compound	space group	case	theory	result
ruthenium metal (Ru)	P6_3/mmc, hexagonal	ordered alloy formed by replacing 1 out of every 16 Ru atoms with Ti, neutral Ru15Ti cell of symmetry P-6m2, in tension along [0001], other stresses relaxed	RPBE	true tensile stress at 15% strain 31.9 GPa
iridium (Ir)	Fm-3m, cubic	Ge randomly substituted for Ir, 2.9 per 100 lattice sites	PBEsol	minimum Ge–Ge nearest-neighbor distance 2.90 Å; smallest separation between any germanium atom and its nearest iridium neighbour 2.61 Å; minimum Ir–Ir nearest-neighbor distance 2.67 Å